Simulation summary

CrTe (chromium telluride), (10-10)-oriented film, about 10 Å thick, with selenium in place of the outermost tellurium by HSE => net magnetic moment μ 2.00 μB/atom
K2NaCl3 (P-3m1), (11-20) surface, 4.3 Å film by HSE06@PBE => calculated band-gap energy 5.79 eV